DFT results

Calculations on Ag-site Sc in Ag₂O₃ in Fdd2 (1 out of 12) with SOGGA (remark: doubtful: it includes the strain energy of another functional's geometry) yield a ΔE_sub of -8.1 eV.